Calculated properties

With DD-r2SCANH with spin-orbit coupling, we obtain for SrZrN2 (R-3m) a theoretical band gap of 1.23 eV.